PBEsol on HSE06 geometries run on 4H-silicon carbide (P6_3mc, hexagonal), C-site S adjacent to Si-site Ti (S_C–Ti_Si), 4H polytype, charge +1, spin 1/2, on the quasi-cubic site of C and the quasi-cubic site of Si, about Cs symmetry, nucleus: Si with 4 C at 1.83 to 1.91 Å, 3.23 Å from the atom with the most spin, mean of 2 alike (remark: not fully relaxed; the isotropic part lacks core polarization) finished: isotropic ²⁹Si hyperfine parameter A_iso = -14.2 MHz, A_dip(²⁹Si) (A∥ = A_iso + 2A_dip) = -0.85 MHz
ωB97M-V/C-PCM//B3LYP-D4 run on aqueous cleavage of the Si-As bond of SiH2(OH)-AsH2 (a cluster model of arsenic-doped silicon) by OH⁻ with N(CH3)4⁺, 3 further explicit waters, etchant at 1 mol/L, its parts already together, associative path (remark: this method missed its lab check) finished: Gibbs free energy of association of the separated reactants into the reactant complex at 25 °C = -28.0 kJ/mol, Gibbs free energy difference ΔG at 25 °C of transition state 1 (Si-O formation accompanied by H transfer) with respect to the sum of the isolated reactants = 25.2 kJ/mol, ΔG(INT1, adduct) at 25 °C relative to separated reactants = -26.4 kJ/mol, second-intermediate free energy referenced to the free reactants (bond broken, entering group bonded to the centre, 25 °C) = -61.8 kJ/mol, G_rel of the 3rd TS (H transfer, T = 25 °C, zero at separated reactants) = -48.6 kJ/mol, Gibbs free energy of the product complex relative to the separated reactants at 25 °C = -77.8 kJ/mol
r2SCAN with half a core hole run on non-crystalline Ga-Zn oxide of metal composition Ga:Zn = 1:1, O atom (neighbours Ga at 1.84 Å (which has 4 O), Ga at 1.86 Å (4 O), Zn at 1.95 Å (4 O)), defect-free, quenched sample 6, 1 eV broadening, energy scale calibrated to ZnO's measured peak (remark: not checked against measurements; a learned potential made the glass) finished: O K-edge peak absorption cross section (single peak) = 1.67 Mb
rev-vdW-DF2 run on hydroxylated α-cristobalite SiO2(101) (single silanols, 4.9 OH/nm²), band of the O-H stretch of weakly hydrogen-bonded OH bonded to Si (the higher in wavenumber of 2 such; one mode per cell) at the reacting site before the step Hf-O-H* + AlMe3 → Hf-O-AlMe2* + CH4 (earlier: HfCl4 binds at O-H and loses Cl as HCl, then H2O replaces the grafted group's Cl with OH, releasing HCl (three times)), 1.6 nm² cell finished: mean internuclear distance r of the bonds taking part in the stretch = 0.975 Å
HSE06-D3(BJ)//r2SCAN+rVV10 run on bare (-111) surface of monoclinic ZrO2, reaction Zr(CH3COO)3* + CH3COOH(g) → Zr(CH3COO)4* + H* (on O) at a top Zr atom (originally bonded to 6 O), 1.33 nm² cell (remark: not checked against measurements; a state may be metastable) finished: ΔE of ligand uptake = -0.50 eV
LAK on r2SCAN geometries run on amorphous In-Zn oxide (In:Zn = 5:1), O atom (bonded to 4 In; 3.77 Å from the defect) at interstitial H (charge -1; as H on metal; nearest metals In at 1.7 Å, In at 2.5 Å, In at 3.1 Å, In at 3.3 Å and In at 3.4 Å) (remark: such values missed their lab check; a learned potential made the glass; usually not the lowest form at this charge; includes a lasting rearrangement of the glass) finished: ¹⁷O QCC (C_Q) = 1.65 MHz
HSE06 on r2SCAN geometries run on a-In–Ga–Zn–O with cation ratio In:Ga:Zn = 3:2:1, H atom (neighbours Ga at 1.64 Å (which has 4 O), Zn at 1.68 Å (3 O); nearest O at 2.43 and 2.59 Å) at an O vacancy holding one H (charge 0; as H on metal; the missing O was bonded to 1 In, 1 Ga and 2 Zn; nearest metals Zn at 1.9 Å, Ga at 1.9 Å, Zn at 2.4 Å, In at 2.4 Å and Ga at 2.6 Å) (remark: a learned potential made the glass; this form is never the stable one in HSE06) finished: local s spin magnetization inside the PAW sphere = 0.004 electrons
transition-state theory on RPBE with r2SCAN+rVV10's prefactor run on single Rh adatom at a close-packed step on the Pt(100) surface (remark: the same calculation in r2SCAN+rVV10 missed its lab check on barriers; functionals disagree on its spin; the prefactor is assumed, and may be tenfold off) finished: Γex per path for step descent at 25 °C = 0.49 s⁻¹, Γex per path for step descent at 100 °C = 180 s⁻¹, Γex per path for step descent at 250 °C = 160000 s⁻¹, Γex per path for step descent at 400 °C = 6.6e+06 s⁻¹
ωB97X-D3(BJ) run on homogeneous gas reaction in which In(CH3)2F and Al(CH3)3 swap ligands to yield In(CH3)3 and Al(CH3)2F finished: distance between the newly bonded In and C atoms in the first product = 2.15 Å, Mayer bond order between the newly bonded In and C atoms in the first product = 1.03, Hirshfeld charge of In in the first product = 0.60 e, newly formed Al–F bond distance in product 2 = 1.67 Å, Mayer bond order of the new Al-F bond in the second product = 1.06, net charge on Al in the second product from Hirshfeld population analysis = 0.65 e
DFT-HSE06 run on hexagonal boron nitride, N-site C adjacent to a N vacancy (C_N–V_N), at the measured lattice, charge +1, spin 1/2, about Cs symmetry, nucleus: B with 2 N at 1.43 to 1.44 Å and 1 C at 1.51 Å, 1.51 Å from the atom with the most spin (remark: in a test radical the isotropic part was over 25% off the all-electron value) finished: boron-11 hyperfine tensor eigenvalue closest to zero = -17.8 MHz, boron-11 HFC principal value (second largest in magnitude) = -19.0 MHz, boron-11 HFC principal value (largest in magnitude) = -23.7 MHz, core-polarization contribution to the ¹¹B isotropic hyperfine coupling constant = 0.08 MHz
r2SCAN with half a core hole run on a-In–Ga–Zn–O with cation ratio In:Ga:Zn = 1:4:1, O atom (neighbours Ga at 1.88 Å (which has 4 O), Zn at 2.03 Å (4 O), Zn at 2.03 Å (4 O), In at 2.14 Å (6 O)), defect-free, quenched sample 1, 1 eV broadening, energy scale calibrated to ZnO's measured peak (remark: such values missed their lab check; a learned potential made the glass) finished: oxygen K-edge XAS onset (0.25 Mb cross-section threshold) = 532.46 eV, centroid energy of the O K-edge absorption spectrum between 528 and 548 eV = 539.19 eV, E_peak (O K-edge XAS, peak 1 of 3) = 534.3 eV, absorption peak position E_peak at the O K edge (peak 2 of 3) = 537.7 eV, O K-edge absorption peak energy (3rd of 3 peaks) = 543.9 eV
r2SCAN+rVV10 run on a single Ag adatom on Si(111), with one Cl on each top Si atom finished: shortest adatom–Cl bond length at the global-minimum site = 2.50 Å, adsorption height at the most stable site, measured from the clean surface's topmost atom = 0.22 Å, absolute value of the Hirshfeld-projected spin moment on the adatom, most stable site = 0.02 Bohr magnetons
r2SCAN on HSE06 geometries run on w-aluminum nitride, Al-site Be adjacent to a H interstitial (Be_Al–H_i), charge -1, spin 1/2, about Cs symmetry, nucleus: H with 3 Al at 1.94 to 2.05 Å and 3 N at 2.01 to 2.14 Å, part of the defect and with the most spin (remark: this charge is never the stable one) finished: isotropic hyperfine constant a of the ¹H nucleus = 1110 MHz, electron–nuclear dipolar coupling A_dip of ¹H (A∥ = A_iso + 2A_dip) = 1.98 MHz, Voronoi spin population of the atom = 0.512 electrons
TASK on r2SCAN geometries run on cubic SrTiO3 (Pm-3m) with Hf on 6.25% of the Ti sites (1.0×10²¹ cm⁻³), periodic array of neutral dopants, at the undoped r2SCAN lattice, no spin-orbit coupling (remark: not checked against measurements; forms that distort the whole host were lower) finished: energy of the lowest split conduction-band-edge level in the doped crystal relative to the undoped edge = 0.044 eV, unfolded spectral weight of the lowest component of the split conduction band minimum = 82 %, shift with doping of the next-to-lowest level of the split conduction band minimum (CBM) = 0.258 eV, fraction of conduction-band-edge spectral weight in the second lowest of the split levels = 16 %
DFT-r2SCAN run on nickel disilicide (Fm-3m, cubic), Ag in solid solution, rich limits set by the pure elements or spontaneous vacancies, ignoring other compounds (remark: not checked against measurements) finished: activation energy for interstitial diffusion at equilibrium under Ni-rich conditions, referenced to the most stable site = 5.61 eV, activation energy for interstitial diffusion at equilibrium under Si-rich conditions, referenced to the most stable site = 5.44 eV
DFT-r2SCAN run on amorphous In-Ga-Zn oxide (In:Ga:Zn = 1:3:6), Ga atom (bonded to 4 O; to 5 O without the defect; 2.26 Å from the defect) at an O vacancy holding one H (charge +1; as H on metal; the missing O was bonded to 1 Ga and 3 Zn; nearest metals Zn at 1.6 Å, Ga at 2.3 Å, Zn at 2.5 Å, Ga at 3.0 Å and Zn at 3.2 Å) (remark: not checked against measurements; a learned potential made the glass; without the cell's charged background, about 0.2 eV higher per unit of positive charge; with the core hole its sign may differ) finished: initial-state ΔBE(Ga 1s) vs. the Ga mean in the defect-free film = 0.44 eV, initial-state Ga 1s core-level binding energy shift relative to the same atom in the defect-free structure = 0.29 eV
DFT (LDA) run on wurtzite AlN alloyed with Ga and Gd at 4.17% and 4.17% of the cation sites, respectively, stress-free, one quasi-random Al44Ga2Gd2N48 cell (remark: the same calculation in r2SCAN+rVV10 missed its lab check) finished: kt² = 7.9 %
r2SCAN+rVV10//rev-vdW-DF2 run on an adlayer of N(CH3)3 on Al/Ru-terminated RuAl(110), 1.01 nm² cell (remark: not checked against measurements; at best metastable in rev-vdW-DF2; the slab's lower magnetic state isn't used) finished: adsorption energy per adsorbate averaged over the adlayer, 3.0 per square nanometre, negative if bound = -0.91 eV, adsorption energy per adsorbate averaged over the adlayer, 3.9 per square nanometre, negative if bound = -0.70 eV
DFT-HSE06 run on zincblende Si0.5Ge0.5, vanadium interstitial, an ordered alloy, charge 0, spin 1/2, about C3v symmetry, nucleus: Si with 4 Ge at 2.40 Å, 8.21 Å from the atom with the most spin, mean of 6 alike (remark: the ground state is unsure; the isotropic part lacks core polarization) finished: isotropic ²⁹Si hyperfine parameter A_iso = 6.53 MHz, A_dip(²⁹Si) (A∥ = A_iso + 2A_dip) = 0.17 MHz
DFT-HSE06 run on GaAl3P4 (P-43m), Pb on Ga's site, an ordered alloy (remark: spin-orbit coupling matters here, and is left out; this method missed its lab check) finished: (+/0) donor level above the valence band = 1.76 eV, (+/0) donor level below the conduction band = 0.54 eV, (0/−) acceptor level above the valence band = 2.12 eV, (0/−) acceptor level below the conduction band = 0.18 eV
rev-vdW-DF2 run on elementary step CH3CH(CH3)OH* → CH3CH(CH2)OH* + H* on CH2CHCH2-covered Rh(111) with 3.0 preadsorbed CH2CHCH2 per nm², 1.01 nm² cell (remark: this method missed its lab check on clean surfaces' barriers; it binds differently on the clean surface) finished: change in transition-state energy from the clean surface, with both energies relative to the gas = 0.34 eV
TASK on r2SCAN+rVV10 geometries run on short-circuited Ru(0001)/ZrO2(111)/Ru(0001) capacitor with a polar Pca2_1 film, 6 cation planes thick, hcp Ru strained to fit the film, abrupt single-domain model, polarization counted from cubic fluorite, with 1/2 O added for each outermost cation at its top interface, polarized away from the top interface (remark: not checked against measurements) finished: out-of-plane internal field E_int in the film (positive if parallel to the polarization) = -1.8 MV/cm
HSE06 on r2SCAN geometries run on AlAs:Se (F-43m, N_Se = 6.8×10²⁰ cm⁻³, 3.12% of As sites), periodic array of neutral dopants, at the undoped r2SCAN lattice, no spin-orbit coupling (remark: not checked against measurements) finished: Fermi energy above the conduction band edge for jellium doping of the pure host to the same electron density = 0.344 eV
LAK on r2SCAN geometries run on amorphous In-Ga-Zn oxide (In:Ga:Zn = 4:1:1), O atom (bonded to 2 In and 1 Ga; 3.83 Å from the defect) at interstitial H (charge +1; as a hydroxyl; nearest metals In at 2.4 Å, In at 2.6 Å, In at 2.7 Å, Ga at 2.8 Å and Ga at 2.8 Å) (remark: such values missed their lab check; a learned potential made the glass; includes a lasting rearrangement of the glass) finished: ¹⁷O QCC (C_Q) = 4.93 MHz
a mean-field microkinetic model on rev-vdW-DF2 (worse than guessing on published processes) run on thermal ALD of ZrAl3 on Al-terminated D023-ZrAl3(110) from Zr(N(CH3)2)3Cp, then AlCl3, then H2, doses: 10 Pa for 2 s then 100 Pa for 10 s then 100 Pa for 10 s, with 5 s purges (remark: this model missed its lab check; the model has no sink for the precursor's carbon, so any that stays limits growth; etching, with solid C favoured; that may be false, as this functional puts deposition too far uphill; the amount may depend on the film's assumed reach) finished: net Al gain per ALD cycle at a substrate temperature of 400 °C = -11 atoms/nm², net Zr gain per ALD cycle at a substrate temperature of 400 °C = -3.8 atoms/nm²
DFT-HSE06 run on amorphous indium gallium zinc oxide (In:Ga:Zn = 1:1:2 in atomic ratio) with interstitial oxygen, at a site where it rests at charge 0 as a peroxide ion, with O bonded to Ga at 1.89 Å, Ga at 1.97 Å, and O bonded to Zn at 2.10 Å, In at 2.14 Å (remark: a learned potential made the glass; not checked against measurements, and a related check on crystals missed; the RPA puts such levels lower in energy; one site in one model; includes a lasting rearrangement of the glass) finished: (0/2−) transition level below the conduction band = 1.26 eV
transition-state theory on rev-vdW-DF2//r2SCAN+rVV10 run on a-Al2O3 with 7.2 F atoms/nm², etch step *AlF + *O + HF(g) + H2O(g) → *AlF-F + *O-H + H2O(g) (HF splitting its H-F bond over AlF and O, with H2O as the proton's relay), at a site with one Al that starts bonded to F at 1.78, O at 1.80, O at 1.88, O at 1.88 and O at 1.88 Å, 1.11 nm² cell (remark: not checked against measurements; a barrierless path may exist; a higher saddle may lie on the way; a lower path may exist; a surface atom is also pulled from its site; one patch of a glass that a learned potential made; one site of one small amorphous model; the products lie above the transition state; the saddle covers only a later part of the step; the surface is metastable, as it has a lower form) finished: common logarithm of the barrier-crossing rate coefficient in s⁻¹ from the beginning of the reaction path at 25 °C = 8.6, common logarithm of the barrier-crossing rate coefficient in s⁻¹ from the beginning of the reaction path at 250 °C = 10.7, common logarithm of the barrier-crossing rate coefficient in s⁻¹ from the beginning of the reaction path at 600 °C = 11.9
DFT-r2SCAN run on amorphous In-Zn oxide (In:Zn = 1:5), O atom (bonded to 1 In and 3 Zn; 3.33 Å from the defect) at an O vacancy (charge +2; the missing O was bonded to 4 Zn; nearest metals Zn at 2.1 Å, Zn at 2.4 Å, Zn at 2.5 Å, Zn at 3.1 Å and Zn at 3.2 Å) (remark: such values missed their lab check; a learned potential made the glass; includes a lasting rearrangement of the glass) finished: ¹⁷O QCC (C_Q) = 1.37 MHz, EFG asymmetry parameter η = 0.26
r2SCAN + transition-state theory run on H at an interstitial site in low-density amorphous InGaZnO4, ρ = 5.24 g cm⁻³, 168-atom sample no. 6 (remark: a learned potential made the glass; the activation energy is too high, to judge by measurements) finished: log10 of the diffusion prefactor in cm²/s (charge +1, 100 to 400 °C) = -1.1
HSE06 ΔSCF run on SiO2 on the polar faces of 4H-SiC, C atom (bonded to 4 Si at 1.87 to 1.97 Å; 3.1 Å from the defect's centre; 1.3 Å into the 4H-SiC from the interface at the Si face (0001) of 4H-SiC) at a C vacancy (charge +2; 3.8 Å into the 4H-SiC from the interface at the Si face (0001) of 4H-SiC) in a stack (remark: atoms' shifts narrowly missed their lab check; one small model of the interface) finished: C 1s binding energy shift with respect to the average in the interior of defect-free 4H-SiC = 1.17 eV
harmonic transition-state theory on r2SCAN+rVV10//rev-vdW-DF2 run on the reaction Ru(PhEt)(chd)* → Ru(cyclo[C(CH2CH2)CHCHCHCHCH])(chd)* + H* on Ru(10-15) precovered with 5.9 NH per nm², 1.69 nm² cell, PhEt: ethylbenzene, chd: 1,3-cyclohexadiene (remark: the same calculation in rev-vdW-DF2 missed its lab check on clean surfaces' barriers; a bond is so stretched that an adsorbate may be little more than its pieces; the layer rearranges into a higher form than its reference, and a lower one may exist; an adsorbate's ring lies on the surface, and has nearly left its metal; it may split as it lands; the search may have missed a lower arrangement of the layer; may be too fast, as any rise to the separated fragments isn't counted) finished: base-10 logarithm of the forward reaction rate constant in s⁻¹ at 200 °C = 4.0, base-10 logarithm of the forward reaction rate constant in s⁻¹ at 300 °C = 5.4, base-10 logarithm of the forward reaction rate constant in s⁻¹ at 400 °C = 6.5
binary-encounter-Bethe (BEB) theory on G0W0 levels//ωB97X-D3(BJ) run on gaseous c-C4H3F5, name: 1,1,2,2,3-pentafluorocyclobutane (remark: not checked against measurements) finished: rate coefficient for ionization by electron impact (Maxwell–Boltzmann distribution, k_BT_e = 2 eV) = 5.1e-17 m³/s, rate coefficient for ionization by electron impact (Maxwell–Boltzmann distribution, k_BT_e = 3 eV) = 7.1e-16 m³/s, rate coefficient for ionization by electron impact (Maxwell–Boltzmann distribution, k_BT_e = 5 eV) = 7.4e-15 m³/s, rate coefficient for ionization by electron impact (Maxwell–Boltzmann distribution, k_BT_e = 10 eV) = 5.6e-14 m³/s